Calculated properties

| Crystal | Space group | System | Method | Remark | Result |
|---|---|---|---|---|---|
| MgGeTe2 | R-3m, #166 | Ge self-interstitial (Ge(i)) | r²SCAN+rVV10 with HSE06 band edges | further charges may be stable | transition level above valence band (+2/+1) 0.62 eV; transition level below conduction band (+2/+1) 0.00 eV; transition level above valence band (+1/0) 0.63 eV; transition level below conduction band (+1/0) 0.00 eV |
| Mn2HfS4 | P4_122, #91 | neutral S-site vacancy (V(S)), site 8d at 0.01 0.25 0.75, S-rich | r²SCAN | - | formation energy 3.32 eV |
| Cd(NH2)I | Pmma, #51 | - | HSE06 | - | calculated layer band gap 3.75 eV |
| ordered Ba0.5Sr0.5Mg(111) slab | Fm-3m, #225 | terminated by Mg over Sr | r²SCAN | - | work function 2.88 eV |
| wurtzite GaN | P63mc | Ge on Ga's site next to Mn on Ga's site | r²SCAN | - | transition level above valence band (+2/+1) 0.38 eV; transition level above valence band (+1/0) 1.01 eV |
| bixbyite In2O3 | Ia-3 | Zn on In's site next to interstitial H | HSE06 | - | binding energy (positive if they attract) (Zn_In(0) + H_i(+1) → Zn_In–H_i(+1)) 0.47 eV; binding energy (positive if they attract) (Zn_In(-1) + H_i(+1) → Zn_In–H_i(0)) 0.86 eV |
| Sc3Rh4Cu | R-3m | (0001) surface, ending in half a plane of Cu over Rh | r²SCAN | - | surface energy 2.01 J/m2 |
| Al2CS | I-42d, #122 | H interstitial (H(i)) | HSE06 | - | transition level above valence band (+1/-1) 2.07 eV; transition level below conduction band (+1/-1) 0.45 eV |
| CuMnCrO4(001) slab | Imma, #74 | terminated by Mn2O4 over Cu, from the bulk band edges | HSE06 | - | ionization potential 6.58 eV |
| germanium | - | H–H complex (H(i)–H(i)) | HSE06 | - | net spin moment (charge 0) 0 μB |
| VRuAs | F-43m | Te on As's site, in the growth that favours it most | r²SCAN with HSE06 band edges | further charges may be stable | formation energy with Fermi level at valence band top (charge +1) 0.29 eV; formation energy with Fermi level at valence band top (charge 0) 1.45 eV |
| LaV0.25Ti0.75O3 | Pnma | random alloy | r²SCAN+U | - | formation energy -3.51 eV/atom |